K2ZnMnF6 (space group Fm-3m)
functional: r2SCAN+U
total magnetic moment per atom: 0.00 μB/atom

Pt2PdIn (space group P4/mmm)
functional: r²SCAN
ρλ product along the least favorable axis: 10.5 ×10⁻¹⁶ Ω m²

CaPt2Ge2 (space group P4/nmm)
functional: r²SCAN
electric field gradient V_zz at Ca: 0.75 ×10²¹ V/m²
η_Q(Ca): 0.00
modulus of the calcium nuclear quadrupole coupling e²Qq/h: 0.741 MHz
highest-frequency Ca NQR line: 0.159 MHz

C13H17NO3 (space group Cc)
functional: HSE
calculated direct band gap: 5.17 eV
calculated band gap with SOC: 5.17 eV

ScRu2Si2 (space group I4/mmm)
functional: r²SCAN
Im ε_inter at ħω = 3 eV: 12
Im ε_inter at ħω = 5 eV: 9.8

Mg3Ag2Al7 (space group R-3m)
functional: r²SCAN
PDOS(E_F) of silver 4d orbitals per eV per atom of Ag: 0.051
PDOS(E_F) of aluminum 3p orbitals per eV per atom of Al: 0.28

NaCrSnF6 (space group P-31c)
functional: r2SCAN+U
electron effective mass in the ab plane: 3.1 m_0
c-axis electron effective mass: 1.7 m_0

Sr3Co4Ge4 (space group I-43m)
functional: r²SCAN
formation enthalpy: -0.34 eV per atom

KAgZnCl5 (space group C2/c)
functional: r2SCAN+rVV10
average volume of potassium atoms by Bader partitioning: 21.2 Å^3
average volume of silver atoms by Bader partitioning: 16.7 Å^3
average volume of zinc atoms by Bader partitioning: 12.8 Å^3
average volume of chlorine atoms by Bader partitioning: 31.2 Å^3

Ti3Mo2Au (space group P4/mmm)
functional: r²SCAN
electronic DOS at the Fermi energy: 0.92 per eV per atom

DyCo3B2 (space group P6/mmm)
functional: r²SCAN
bulk elastic modulus: 210 GPa

LaCu2 (space group P6/mmm)
functional: r²SCAN
remark: metallic, and in good metals electrons carry most of the heat
B/G ratio: 4.22
compressional wave velocity: 3.65 km s⁻¹
shear wave velocity: 1.55 km s⁻¹
average sound velocity: 1.75 km s⁻¹
Debye temperature θ_D: 190 K
amorphous limit of the lattice thermal conductivity: 0.50 W m-1 K-1